Simulation summary

Ni5AlSe2 [#139], +1.5% biaxial strain in the (001) plane / r2SCAN+D3(BJ) / length of lattice vector a: 3.591 Å / unit-cell edge length c: 17.83 Å / ρ_calc: 6.913 g/cc / mean distance to the closest neighbouring atom: 2.349 Å / shortest Al–neighbor distance in the first coordination shell: 2.485 Å / first-shell Al bond distance (max.): 2.539 Å
Y2Ga2Se [#166], +3% biaxial strain in the (0001) plane / r²SCAN / length of lattice vector a: 4.233 Å / unit-cell edge length c: 22.37 Å / ρ_calc: 5.686 g/cc / mean distance to the closest neighbouring atom: 2.795 Å / shortest Ga–neighbor distance in the first coordination shell: 2.519 Å / first-shell Ga bond distance (max.): 2.519 Å